DFT results

Q: What does PBEsol give for a Ti atom occupying a vanadium lattice site (Ti_V) in A15 V3Pd (1 of 24 replaced)?
A: The substitutional energy is -0.41 eV.

Task: estimate the r2SCAN result for a (010) slab of YPd6Zn5 (t_film ≈ 12 Å, surface ∥ parent {110}_tet, Li replacing the outermost Pd).
Answer: work function φ 3.73 eV